DFT results

With r2SCAN+rVV10, we obtain for NaAgPuSe3 [Cmcm] an Ag 4d PDOS per atom integrated over occupied states of 9.7, a silver 4d band centre (filled states only, valence band top at zero) of -4.15 eV, a Pu 6d PDOS per atom integrated over occupied states of 2.5, a Pu 5f PDOS per atom integrated over occupied states of 5.1, a plutonium 5f band centre (filled states only, valence band top at zero) of -1.44 eV and a Se 4p PDOS per atom integrated over occupied states of 4.6.